Computed values

compound & system & theory & remark & ionization potential change ΔI compared with the bare slab (bulk valence band top to vacuum level, both faces averaged) [eV] \\
\hline
unsupported 8-cation-layer ZrO2 (112) slab cleaved from the tetragonal P42/nmc phase & planes indexed using lattice constants 3.6, 3.6, 5.2 Å, after adsorption of 1 HCl on each face of the 37 Å² cell & r2SCAN+rVV10 & not checked against measurements; the bare film is only metastable; it may have no barrier to the lower form; sensitive to the arrangement of H; only metastable & 1.65 \\
slab model of the orthorhombic Pca21 Hf0.5Zr0.5O2 (101) surface (free-standing, 8 cation layers) & polarization along the c axis, alternating Hf/Zr layers, coverage of 3 HF per 37 Å² on each surface & r2SCAN+rVV10 & not checked against measurements; the bare film is only metastable; it may have no barrier to the lower form; sensitive to the arrangement of H; only metastable & 0.57 \\
a free-standing (111) film of 6 cation layers cut from polar orthorhombic (Pca21) HfO2 & polar axis c, with 1 × (OH⁻ added on the positive face and H⁺ added on the negative face) per 45 Å² cell & one-shot HSE06 on r2SCAN+rVV10 orbitals and geometries & not checked against measurements; sensitive to the arrangement of H & -0.63 \\